Simulation summary

CuI (copper monoiodide) in F-43m, tensile axis ∥ [100], all other σ<sub>ij</sub> = 0 by DFT (r2SCAN) (remark: past the first instability in r2SCAN) => interatomic distance of the most elongated Cu-I neighbor pair at 45% strain in tension 2.903 Å, interatomic distance of the most elongated Cu-I neighbor pair at 47.5% strain in tension 2.929 Å, interatomic distance of the most elongated Cu-I neighbor pair at 50% strain in tension 2.956 Å, interatomic distance of the most elongated Cu-I neighbor pair at 52.5% strain in tension 2.984 Å, interatomic distance of the most elongated Cu-I neighbor pair at 55% strain in tension 3.012 Å, interatomic distance of the most elongated Cu-I neighbor pair at 57.5% strain in tension 3.041 Å
the gas-phase protolysis MoO2F2 + CH3CH(CH3)OH → MoO2(CH3CH(CH3)O)F + HF by ωB97M-V//ωB97X-D3(BJ) (remark: this method missed its lab check on activation energies) => ΔH‡(298 K) relative to separated reactants on the singlet surface 0.5 kJ/mol